compound, symmetry, system, functional, calculated minimum direct band gap [eV]
KNbO3, P4mm, -1.5% uniaxial strain along [110], HSE06, 3.805